{"formula": "magnesium rhodium tin germanide Mg2Rh4SnGe", "sg": "P4/mmm, No. 123", "case": "neutral interstitial oxygen (O(i)), calculated in a cell of 32 atoms", "xc": "HISS", "N(E) within ~0.4 eV of EF [states/eV per atom]": 0.229}
{"formula": "wurtzite-derived zinc titanium nitride", "case": "indium dopant on a titanium site (In(Ti)), on 1 of 8 sublattice sites", "xc": "mBEEF", "remark": "doubtful: it includes the strain energy of another functional's geometry", "ΔE_sub [eV]": 5.82}
{"formula": "LaAgSeSO8", "sg": "P3m1, No. 156", "xc": "DFT (r2SCAN)", "median optical transition energy E_med [eV]": 10.18}
{"formula": "strontium magnesium gold germanide SrMgAu2Ge2", "sg": "C2/m, No. 12", "case": "indium dopant on a gold site (In(Au)), on 1 of 8 sublattice sites", "xc": "vdW-DF2", "remark": "doubtful: it includes the strain energy of another functional's geometry", "ΔE_sub [eV]": 0.68}
{"formula": "WC-type molybdenum monocarbide", "case": "zirconium dopant on a molybdenum site (Zr(Mo)), on 1 of 18 sublattice sites", "xc": "hybrid DFT (HSE06)", "N(E) within ~0.4 eV of EF [states/eV per atom]": 0.217}
{"formula": "α-phosphorus(V) nitride", "sg": "C2/c, No. 15", "case": "oxygen dopant on a nitrogen site (O(N)) (site 2 of 3), on 1 of 20 sublattice sites", "xc": "r2SCAN+D3(BJ)-ATM", "net magnetic moment of the simulation cell (spin only) [μB]": 1, "largest local magnetic moment (spin contribution) [μB]": 0.166}
{"formula": "Fe-Co-Pt-Ni compound FeCo2Pt5Ni2", "sg": "P4/mmm, No. 123", "case": "(110) surface, d_slab = 3.8 Å", "xc": "PBEsol+DMFT", "computed bandgap [eV]": 0.00}
{"formula": "calcium bismuth fluoride CaBi2F8", "sg": "I4/mmm, No. 139", "xc": "MS0", "remark": "doubtful: it includes the strain energy of another functional's geometry", "formation energy from the elements [eV/atom]": -2.73}